{"compound": "4H-SiC", "space_group": "P63mc", "system": "Sc on Si's site next to vanadium (V, which isn't a vacancy) on Si's site, 4H polytype, charge +1, spin 1/2, on the quasi-cubic site of Si and the quasi-cubic site of Si, about C1 symmetry, nucleus: V with 4 C at 1.83 to 1.93 Å, part of the defect, 5.13 Å from the atom with the most spin", "method": "DD-PBE0 on HSE06 geometries", "remark": "transition-metal guests' couplings missed their lab check", "isotropic ⁵¹V hyperfine coupling constant [MHz]": 2.22, "⁵¹V anisotropic hyperfine coupling constant b (A_∥ = A_iso + 2b) [MHz]": -0.29}